Simulation summary

Crystal; Case; Functional; Remark; Reaction barrier measured from the adsorbed reactant [eV]; ETS − E(gas-phase reactant) [eV]
reaction Si(CH3)3(OCH(CH2N(CH3)2)(CH3))* → dmap* + Si(CH3)3* on Ni(111); dmap: 1-dimethylamino-2-propoxide; optB88-vdW//rev-vdW-DF2; the same calculation in rev-vdW-DF2 missed its lab check; 1.46; -0.19